Calculated properties

Compound; Case; Functional; Remark; Quadrupole coupling constant C_Q of ¹¹⁵In [MHz]
amorphous InGaZnO4 of low density (5.53 g/cm³); "In atom (bonded to 6 O; to 5 O without the defect; 3.80 Å from the defect) at interstitial H (charge -1; as H on metal; nearest metals Ga at 1.6 Å, Zn at 1.7 Å, Ga at 3.1 Å, Ga at 3.1 Å and Ga at 3.1 Å)"; HSE06 on r²SCAN geometries; "such values missed their lab check, which had only other elements; a learned potential made the glass; usually not the lowest form at this charge"; 290